First-principles data

According to r²SCAN+SOC, holes in Ta3Sb(PO4)6 [R3] (remark: The holes are so heavy that they may hop rather than move in bands, which the calculation assumes) has a (S²σ/τ)_max at room temperature of 3.4 ×10¹⁰ W/(m K² s), a (S²σ/τ)_max at T = 600 K of 2.0 ×10¹⁰ W/(m K² s) and a (S²σ/τ)_max at T = 900 K of 1.3 ×10¹⁰ W/(m K² s).